{"formula": "free-standing Hf0.5Zr0.5O2 slab (parent phase: tetragonal P42/nmc, orientation: (101), cation layers: 5)", "case": "indexed on a 3.6 × 3.6 × 5.2 Å cell, Hf and Zr in alternate planes, with 5 H2O taken up on each face per 45 Å² cell", "xc": "one-shot HSE06 on r2SCAN+rVV10 orbitals and geometries", "remark": "not checked against measurements; some molecules are loosely bound and turn easily; sensitive to the arrangement of H; the k-mesh can miss a band edge", "IP (surface with the higher vacuum level) [eV]": 7.02, "ionization potential (IP) at the face with the lower vacuum level [eV]": 6.13, "electron affinity of the surface with the higher vacuum level [eV]": 1.53, "depth of the conduction band minimum below the lower of the two surface vacuum levels [eV]": 0.64, "computed band-gap energy (counting any surface states) [eV]": 5.49}
{"formula": "gas-phase reaction RuCp2 + Si(OH)3(Si(OH)3) → Ru(Si(OH)3)Cp + Si(OH)3(cyclo[CHCHCHCHCH])", "case": "second reactant: a molecular model of an oxygen vacancy, which is an Si-Si bond; surface modeled: silica", "xc": "PW6B95-D3(BJ)//ωB97X-D3(BJ)", "remark": "not checked against measurements", "relative enthalpy ΔH of the singlet TS in step 1 of 2 at 298 K (separated reactants as zero) [kJ mol⁻¹]": 145.1}